Calculated properties

InAl$_3$P$_4$ (space group P-43m), interstitial carbon atom, an ordered alloy
functional: HSE
minimum C–P interatomic distance in charge state +2: 1.76 angstrom
minimum C–P interatomic distance in charge state +1: 1.79 angstrom
minimum C–P interatomic distance in charge state 0: 1.77 angstrom
minimum C–P interatomic distance in charge state -1: 1.78 angstrom
minimum C–P interatomic distance in charge state -2: 1.84 angstrom